Simulation summary

According to r2SCAN+rVV10 shifted to the HSE06 gap, FrTl3Br8 (space group P-3m1, trigonal) has a static refractive index n(0) of 1.86, an ε_inf of 3.45, a n(589 nm) of 2.04, a birefringence Δn at long wavelengths of 0.063, a birefringence at 589 nm of 0.101 and a direct optical absorption onset E_onset at 1 μm⁻¹ of 2.44 eV.
At the r2SCAN shifted to the HSE06 gap level, NiAlAm3S7 (space group P63) shows a static refractive index n(0) of 3.58, an ε_inf of 12.8, a n(589 nm) of 1.67, a birefringence Δn at long wavelengths of 0.258, a birefringence at 589 nm of 0.230 and a direct optical absorption onset E_onset at 1 μm⁻¹ of 1.44 eV.
At the r2SCAN shifted to the HSE06 gap level, PbErCuS3 (space group Cmcm, orthorhombic) shows a static refractive index n(0) of 2.84, an ε_inf of 8.05, a n(589 nm) of 3.10, a birefringence Δn at long wavelengths of 0.122, a birefringence at 589 nm of 0.150 and a direct optical absorption onset E_onset at 1 μm⁻¹ of 2.67 eV.
At the r2SCAN shifted to the HSE06 gap level, Ga4AsP3 (space group P-43m) shows a static refractive index n(0) of 3.05, an ε_inf of 9.30, a n(589 nm) of 3.39, a direct optical absorption onset E_onset at 1 μm⁻¹ of 2.42 eV, a calculated absorption edge offset above Eg of 0.48 eV and a direct optical absorption onset E_onset at 10 μm⁻¹ of 3.18 eV.
At the r2SCAN+rVV10 shifted to the HSE06 gap level, C6H5ClN2O (space group P21/c) shows a static refractive index n(0) of 1.77, an ε_inf of 3.12, a n(589 nm) of 1.81, a birefringence Δn at long wavelengths of 0.285, a birefringence at 589 nm of 0.314 and an Abbe number of 27.
At the r2SCAN shifted to the HSE06 gap level, LiBaHoS3 (space group Cmcm, orthorhombic) shows a static refractive index n(0) of 2.25, an ε_inf of 5.07, a n(589 nm) of 2.35, a birefringence Δn at long wavelengths of 0.054, a birefringence at 589 nm of 0.070 and an Abbe number of 16.
At the r2SCAN shifted to the HSE06 gap level, K3La3ZrO8 (space group R-3m, rhombohedral) shows a static refractive index n(0) of 1.82, an ε_inf of 3.33, a n(589 nm) of 1.86, a birefringence Δn at long wavelengths of 0.126, a birefringence at 589 nm of 0.136 and an Abbe number of 36.
According to r2SCAN shifted to the HSE06 gap, RbKCu2F8 (space group I-4, tetragonal) has a static refractive index n(0) of 1.60, an ε_inf of 2.56, a n(589 nm) of 1.63, a birefringence Δn at long wavelengths of 0.295, a birefringence at 589 nm of 0.335 and an Abbe number of 23.